First-principles data

GeTiO3 in Pm-3m was studied in DFT (r2SCAN), where its E_f equals -2.10 eV atom⁻¹.